Simulation summary

crystal	space group	case	method	remark	result
BaScSn	P4/nmm	(100) surface plane, 7.4 Å thick film	HSE06	-	calculated bandgap 0.0 eV
CoPt<sub>4</sub>Ni<sub>3</sub>Si<sub>4</sub>	Pm	neutral Pt vacancy (12-fold site), 24-atom host supercell	optB88-vdW	-	density of states within about 0.4 eV of the Fermi energy 0.326 states/eV per atom
ordered Ga<sub>0.5</sub>Al<sub>0.5</sub>As	P-3m1	(11-20) surface plane, 11.2 Å thick film	r2SCAN+rVV10+SOC	-	density of states within about 0.2 eV of the Fermi energy 0.324 states/eV per atom
Ag<sub>13</sub>Al<sub>2</sub>Ga<sub>11</sub>O<sub>26</sub>	P-1	near configuration	PET-OMat-S (machine-learned potential)	-	E<sub>int</sub> of the pair (< 0 for attraction) -0.016 eV
BaPbO2	Pmc21	-	vdW-DF-C09	-	calculated bandgap 1.6 eV
Y<sub>2</sub>ScInN<sub>4</sub>	Pmm2	substitutional As on the N site (next to 3 In, 2 Sc and 1 Y), 1-in-16 replacement	GW (G0W0@r2SCAN)	-	calculated largest E<sub>g</sub> near the Fermi energy 0.950 eV; calculated E<sub>LUMO</sub> − E<sub>HOMO</sub> 0.950 eV
Hf3NiC	Cmcm	-	HSE06	doubtful: it includes the strain energy of another functional's geometry	E<sub>f</sub> -0.6 eV/atom
BaMg<sub>2</sub>P<sub>2</sub>	I4/mmm	substitutional Si on the P site, 1-in-18 replacement	TASK	-	total magnetic moment per cell 0.969 μ_B; maximum local spin moment 0.187 μ_B
Hf2TiN3	P21/m	(100) surface, 16.2 Å film	r2SCAN	-	density of states within about 0.2 eV of the Fermi energy 0.394 states/eV per atom
WO<sub>3</sub>	P-42<sub>1</sub>m	substitutional Sn on the W site, 1-in-8 replacement	DSH	doubtful	total magnetic moment per cell 2 μ_B
Ba<sub>3</sub>FeSb<sub>2</sub>O<sub>6</sub>	P-3m1	-	PBEsol	not the ground state	density of states within about 0.4 eV of the Fermi energy 0.434 states/eV per atom; spin polarization around the Fermi energy -53.79 %; maximum local spin moment 3.504 μ_B
RbLiCl2	Cmcm	Se substituting for Cl (4-fold site), 1 in 24	r2SCAN	-	calculated largest E<sub>g</sub> near the Fermi energy 3.625 eV; calculated E<sub>LUMO</sub> − E<sub>HOMO</sub> 0.845 eV
Sc<sub>2</sub>GaAl<sub>2</sub>N<sub>5</sub>	Imm2	-	HISS	-	calculated largest E<sub>g</sub> near the Fermi energy 4.198 eV; calculated E<sub>LUMO</sub> − E<sub>HOMO</sub> 4.198 eV
Y<sub>6</sub>CoCu<sub>5</sub>	Immm	(001) surface plane, 21.6 Å thick film	r2SCAN+rVV10	doubtful: it includes the strain energy of another functional's geometry	surface formation energy 1.3 J/m2
HfZr<sub>3</sub>CN<sub>3</sub>	P4mm	(110) surface plane, 6.9 Å thick film	r2SCAN	-	work function 2.3 eV
CsO<sub>2</sub>Cl	Cmcm	(100) surface plane, 9.7 Å thick film	PBEsol+D3	doubtful: it includes the strain energy of another functional's geometry	surface formation energy 0.4 J/m2
Rb<sub>2</sub>Li<sub>2</sub>ThO<sub>4</sub>	C2/m	substitutional N on the O site (4-fold site), 1-in-16 replacement	PBEsol	-	total magnetic moment per cell 1 μ_B; maximum local spin moment 0.614 μ_B
Au5CuBi4	-	(110) film, about 12 Å thick, with Sb for the outermost Bi	N12	-	calculated bandgap 0.0 eV
Fe<sub>5</sub>Ge<sub>3</sub>	C2/c	substitutional Mo on the Fe site (site 1 of 3), 1-in-20 replacement	LDA	-	density of states within about 0.4 eV of the Fermi energy 0.838 states/eV per atom; spin polarization around the Fermi energy -37.80 %; total magnetic moment per cell 41.29 μ_B; maximum local spin moment 2.494 μ_B
Co<sub>7</sub>NiB<sub>8</sub>	Pm	neutral Co vacancy (site 6 of 7), 32-atom host supercell	HSE06	-	density of states within about 0.4 eV of the Fermi energy 0.208 states/eV per atom
ErAu4	I4/m	(110) surface, 4.7 Å film	BEEF-vdW	-	calculated bandgap 0.0 eV
Sr<sub>2</sub>Mg<sub>6</sub>Sn<sub>3</sub>	P31m	-	PBEsol	-	density of states within about 0.4 eV of the Fermi energy 0.344 states/eV per atom
Ta<sub>5</sub>W<sub>2</sub>	R-3m	(0001) surface plane, 19.5 Å thick film	r2SCAN+rVV10	-	work function 3.8 eV
BaCoSe<sub>2</sub>O<sub>8</sub>	R-3	substitutional N on the O site (4-fold site), 1-in-24 replacement	HSE06	doubtful	calculated largest E<sub>g</sub> near the Fermi energy 1.744 eV
VMoC	P3m1	(11-20) surface plane, 5.9 Å thick film	r2SCAN+SOC	-	work function 3.9 eV
Rh<sub>2</sub>Ni<sub>3</sub>	R-3m	-	PBEsol	-	transverse acoustic velocity v<sub>T</sub> in polycrystalline form 3.383 km s⁻¹; θ<sub>D</sub> from the mean sound velocity 491.5 K
NbSiC2	Pmn21	neutral C vacancy (next to 3 Nb and 1 Si), 32-atom cell	r2SCAN	-	mean outward displacement of first-shell atoms from the defect site -0.151 Å; displacement d<sub>max</sub> of the most displaced host atom 0.278 Å
TiAu<sub>9</sub>	C2/m	neutral Ti-on-Au antisite defect (site 2 of 5), 30-atom host supercell	r2SCAN	-	density of states within about 0.4 eV of the Fermi energy 0.450 states/eV per atom
Ni2GaGe2	Pmmn	-	PBEsol	-	E<sub>f</sub> -0.3 eV/atom
Sb<sub>3</sub>AsP<sub>12</sub>	R3m	-	HSE06+D3(BJ)	doubtful: it includes the strain energy of another functional's geometry	formation energy referenced to the R3m phases of AsP<sub>3</sub> and SbP<sub>3</sub> 4.657 meV per atom
ZrTi<sub>2</sub>InB	P2/m	-	PBEsol	-	density of states within about 0.4 eV of the Fermi energy 0.691 states/eV per atom
AgBSe<sub>2</sub>	-	substitutional Ge on the B site in a sheet, 1-in-8 replacement	LDA	doubtful: it includes the strain energy of another functional's geometry	ΔE<sub>sub</sub> 0.6 eV